Computed values

With HSE06, we obtain for a (100) film of Sc7Y3 (≈8-Å-thick layer, film plane {110} in the underlying cubic frame, outermost Sc exchanged for Ti) (remark: doubtful) a work function of 3.06 eV.
Calculations on Pt3CoFe2 (P4/mmm) with PBEsol yield a bulk modulus of 243 GPa.
With PBEsol, we obtain for SnCsSb (P63mc) (remark: doubtful) a static permittivity of 14.5.
With BLYP, we obtain for a neutral vacant oxygen site (site 3 of 3) in Cu3Ba2O5 (Cmmm) (50 atoms per supercell, pure elements as reference) (remark: doubtful: it includes the strain energy of another functional's geometry) a defect formation energy of 2.13 eV.
Calculations on InTeS2 (11-20) (R-3m) (film thickness 13.2 Å) with TM yield a density of states within about 0.2 eV of the Fermi level of 0.264 states/eV per atom.
Calculations on Ni3Pt4Fe (I4/mmm) with EAM (force field) yield a lowest optical phonon at the zone centre (negative if imaginary) of 77.68 cm⁻¹.
With LDA, we obtain for AgMgRbTe2 (I-4m2) (remark: doubtful) a hole mass (harmonic mean over directions) of 0.888 m_e.
With optPBE-vdW, we obtain for Ag2Au8Cr (P-1) (remark: not the ground state; doubtful: it includes the strain energy of another functional's geometry) an energy of formation of 0.04 eV per atom.
With HSE06, we obtain for substitutional nickel on the copper site (site 2 of 2) in ZnCu3 (I4/mmm) (1-in-24 replacement) a substitution energy of 0.04 eV.
Calculations on substitutional cobalt on the manganese site in MnCs2F5 (P4/mmm) (1-in-4 replacement) with HSE06 (remark: not the ground state; doubtful) yield a theoretical widest gap near the Fermi level of 1.319 eV.
With rVV10, we obtain for a neutral tellurium-on-molybdenum antisite (next to 2 S, 3 Se and 1 Te) in Mo4S2Se5Te (Pm) (24 atoms per supercell, pure elements as reference) a defect formation energy of 4.98 eV.
With HSE06, we obtain for CuCo6Ti5 (001) (Immm) (film thickness 6.0 Å) (remark: doubtful: it includes the strain energy of another functional's geometry) a surface energy of 2.55 J/m².
Calculations on RbCsI2Cl12 (R-3m) with PBEsol yield a hole mass (harmonic mean over directions) of 1.014 m_e, a shear modulus (Hill average) of 3.62 GPa, a Young's modulus (Hill average) of 9.47 GPa, an elastic constant C11 of 10.97 GPa, an elastic constant C12 of 4.95 GPa and an elastic constant C13 of 4.98 GPa.
With MS1, we obtain for substitutional titanium on the hafnium site in Zr3Hf2Sb3 (P63/mcm) (1-in-8 replacement) (remark: doubtful: it includes the strain energy of another functional's geometry) a substitution energy of -0.20 eV.
Calculations on TiSi2-type TiGe2 with r2SCAN+rVV10 (remark: doubtful: it includes the strain energy of another functional's geometry) yield an energy of formation of -0.42 eV per atom.
With PBEsol, we obtain for B5As3Sb2 (C2) (remark: doubtful) a mean electron mass of 0.29 electron masses.
Calculations on Au2AgIn2Sn (P-4m2) with r2SCAN yield a volume of 23.2 Å³ per atom.
With r2SCAN+D3(BJ), we obtain for Hf3VSe6Te2 (Pm) a lattice constant a of 6.359 Å, a lattice constant b of 7.455 Å, a lattice constant c of 6.472 Å, a density of 7.119 g/cm³, a mean distance to the nearest neighbour of 2.635 Å and a β of the conventional cell of 90.10 °.
With PBEsol, we obtain for a neutral vacant platinum site (8-fold site) in GaPt3Sc4 (R-3m) (supercell of 32 atoms) a density of states within about 0.4 eV of the Fermi level of 0.659 states/eV per atom.
Calculations on a neutral titanium-on-palladium antisite (next to 10 Pd and 2 Ti) in Pd7Ti (Fm-3m) (32-atom supercell, Ti-rich conditions) with r2SCAN yield a defect formation energy of -2.07 eV.
Calculations on AlAg2Y (110) (Fm-3m) (film thickness 4.8 Å) with HISS yield a work function of 3.43 eV.
With HSE03, we obtain for Hf2S3 (010) (C2/m) (film thickness 10.6 Å) a density of states within about 0.2 eV of the Fermi level of 0.385 states/eV per atom.
Calculations on Mg2Ga2S5 (P-3m1) with HSE06+D3 yield a mean electron mass of 0.24 electron masses.
With PET-MAD-S 1.6 (machine-learned potential), we obtain for the (11-20) surface of HfV3In2C2 (P3m1) (4.6 Å film) a surface energy of 2.19 J/m².
Calculations on a neutral C interstitial in GeSi7C2 (R3m) (30-atom cell) with GFN1-xTB (tight binding) yield a density of states within about 0.4 eV of the Fermi level of 0.172 states/eV per atom.
Calculations on a neutral vacant vanadium site in VAuAg2S4 (I-42m) (32 atoms per supercell, pure elements as reference) with r2SCAN yield a defect formation energy of 5.45 eV.
Calculations on substitutional indium on the aluminum site (4-fold site) in Al4PtCa (P21/m) (1-in-16 replacement) with PET-OMat-S (machine-learned potential) yield a substitution energy of 0.74 eV.
Calculations on substitutional selenium on the antimony site in AgK2Sb (Cmcm) (with 12.5% selenium) with HSE06 (remark: doubtful) yield a net spin moment of the cell of 0.250 μB and a largest spin moment on one atom of 0.010 μB.
Calculations on Ga2TiHf2 (P4/mbm) with r2SCAN+D3(BJ)-ATM (remark: doubtful: it includes the strain energy of another functional's geometry) yield an energy of formation of -0.54 eV per atom.
Calculations on AgPtLa2Mg4 (Amm2) with r2SCAN yield an energy of formation of -0.49 eV per atom.
With r2SCAN+SOC, we obtain for the (11-20) surface of SrAg2Zn (R-3m) (9.1 Å film) a surface energy of 0.77 J/m².
With HISS, we obtain for substitutional aluminum on the cobalt site (next to 6 Co, 3 Cu and 3 Ni) in CuNiCo4 (R3) (1-in-16 replacement) (remark: doubtful: the cell isn't fully relaxed) a density of states within about 0.4 eV of the Fermi level of 0.270 states/eV per atom, a spin polarisation near the Fermi level of -11.76 %, a net spin moment of the cell of 34.14 μB and a largest spin moment on one atom of 2.314 μB.